First-principles data

## NiAs-type ScTe, -2% (11-20) biaxial strain
r²SCAN results
remark: doubtful
Fermi velocity averaged over the Fermi surface: 2.945 10⁵ m/s

## Rh3TaTi4 in P4/mmm
SG4 results
mean atomic volume: 15.1 Å³ per atom